Calculated properties

With PET-OMat-S (machine-learned potential), we obtain for TiSnS2Te2 (space group C2) a lowest Γ-point phonon frequency excluding acoustic modes (imaginary reported as negative) of 20.89 cm-1. Calculations on RuPd3 (space group Pm-3m) with HSE06 yield a lowest Γ-point phonon frequency excluding acoustic modes (imaginary reported as negative) of 156.0 cm-1. Calculations on C1 N2 Nb3 (space group Amm2) with MACE-MPA-0 (machine-learned potential) yield a lowest Γ-point phonon frequency excluding acoustic modes (imaginary reported as negative) of 117.0 cm-1. Calculations on Pb1 Si1 Sn2 (space group P3m1) with PET-MAD-S 1.6 (machine-learned potential) yield a lowest Γ-point phonon frequency excluding acoustic modes (imaginary reported as negative) of 24.12 cm-1. Calculations on Au2 Sb1 Sn1 (space group R-3m) (-0.75% biaxial strain parallel to (11-20)) with PBEsol yield a lowest Γ-point phonon frequency excluding acoustic modes (imaginary reported as negative) of 79.63 cm-1. Calculations on As1 Bi1 In2 (space group I-42d) with PBEsol yield a lowest Γ-point phonon frequency excluding acoustic modes (imaginary reported as negative) of 28.72 cm-1. Calculations on B4 Nb3 W1 (space group Cm) with r²SCAN yield a lowest Γ-point phonon frequency excluding acoustic modes (imaginary reported as negative) of 179.9 cm-1. Calculations on Hf2 N2 Nb1 V1 (space group Pm) with SevenNet-l3i5 (machine-learned potential) yield a lowest Γ-point phonon frequency excluding acoustic modes (imaginary reported as negative) of 77.60 cm-1.